Simulation summary

DFT-PBEsol run on Pb3Zr6C4 (P-6m2) finished: incompressibility = 116 GPa
DFT-r2SCAN run on MoTaKO6 (Cc) finished: formation enthalpy = -2.58 eV atom⁻¹
DFT-r2SCAN run on W2BiYN6(10-14) slab (R3) finished: specific surface energy = 1.20 J/m^2
DFT-r2SCAN run on Y3Ag2In (P-3m1), neutral In vacancy finished: net magnetic moment of the vacancy supercell relative to the pristine supercell = 0.00 μB
DFT-PBEsol run on Ir17Ru10 (F-43m) finished: average volume per atom = 13.8 Å³ per atom
DFT-r2SCAN run on ReHg2O5 (P2_1/c) finished: modulus of rigidity = 9 GPa, Young's modulus (Y) = 22 GPa
r2SCAN+rVV10 run on Be2ZnKCsTe4 (C2/m) finished: formation enthalpy = -0.76 eV atom⁻¹
DFT-r2SCAN run on Y6Ge4SiTe (P21/m) finished: D_calc = 5.59 g cm⁻³, signed distance to the hull of all other phases (positive above) = 30 meV atom⁻¹, E_coh per atom = 5.01 eV atom⁻¹, density of states at the Fermi energy = 0.33 per eV per atom
DFT-r2SCAN run on CaSn3Te4 (I4132), neutral Ca vacancy, Ca-rich finished: E_form = 3.84 eV
DFT-r2SCAN run on V24Sc6C25 (C2/m) finished: formation enthalpy = -0.63 eV atom⁻¹
a search for hops corrected in HSE06 (with a learned potential, which alone relaxed some or all structures) run on In2Si2O7 (Fd-3m), ion: Cu, by: interstitial, directions: 1 finished: HSE06 migration barrier of interstitial Cu along the lowest-energy path = 1.40 eV
DFT-r2SCAN run on Mg3FePt12 (P4/mmm) finished: formation enthalpy = -0.55 eV atom⁻¹
HSEsol run on Hf4AsN4Te (P-1) finished: formation enthalpy = -1.58 eV atom⁻¹
DD-r2SCANH with spin-orbit coupling run on Al2ZnSiN4 (Pmn2_1) finished: theoretical energy gap = 6.07 eV
DFT-r2SCAN run on AlFe7B6 (Amm2) finished: formation enthalpy = -0.27 eV atom⁻¹
DFT-r2SCAN run on Al8Cd8MgNa6P16(1-40) slab (P1) finished: specific surface energy = 0.60 J/m^2
a search for surface states (r2SCAN) run on zircon-type YAsO4 (I41/amd), face: (1 0 0), atoms: as cut finished: theoretical combined extension of occupied and unoccupied surface states into the gap = 0.70 eV, theoretical extent of occupied surface states into the band gap = 0.69 eV, theoretical band gap narrowing due to unoccupied surface states = 0.01 eV
DFT-r2SCAN run on LaCoSi (P213), (110) surface finished: Ead (intact CH4, r2SCAN) = -0.19 eV
DFT-r2SCAN run on Os3WTi2 (P-3m1) finished: magnetization M = 0.00 μB per atom
DFT-r2SCAN run on GaNi2Ca (Pmma) finished: average volume per atom = 16.5 Å³ per atom
DFT-r2SCAN run on GaB4As5 (I-4) finished: formation enthalpy = -0.08 eV atom⁻¹
DFT-r2SCAN run on TaO5As (Cmc2_1) finished: D_calc = 5.11 g cm⁻³, signed distance to the hull of all other phases (positive above) = -60 meV atom⁻¹, E_coh per atom = 5.80 eV atom⁻¹
r2SCAN with independent particles and HSE06's gap, where absorption reaches 1 per μm run on GaNa3SiO5 (Pna2_1), gap: HSE06, wavelength: 589, thickness: 500 finished: E(α = 1 μm⁻¹) = 5.05 eV
DFT-r2SCAN run on In2VO8As (Pmmn) finished: incompressibility = 85 GPa
r2SCAN+rVV10 run on Ga3InSb17 (P3m1) finished: formation enthalpy = -0.02 eV atom⁻¹
G0W0 with spin-orbit coupling run on YSiTe3 (P-1) finished: theoretical energy gap = 2.40 eV
r2SCAN+rVV10 run on CuLi3O3(001) slab (P4_2/mnm) finished: specific surface energy = 0.87 J/m^2
r2SCAN+rVV10 run on HfGe7Si4Se24 (P1) finished: average volume per atom = 26.9 Å³ per atom
the study of a defect (r2SCAN+rVV10, against HSE06's band edges) run on Be2ZnCdTe4 (I-4), H interstitial (H_i) finished: defect formation energy E_f (EF at midgap, most favorable chemical potentials) = 1.80 eV
DFT-HSE06 run on MgK2S2 (Ibam) finished: formation enthalpy = -1.41 eV atom⁻¹
DFT-r2SCAN run on MoNF (Pmma) finished: incompressibility = 234 GPa
DFT-HSE06 run on CrBiPbO4 (P4_2/m) finished: theoretical energy gap = 1.95 eV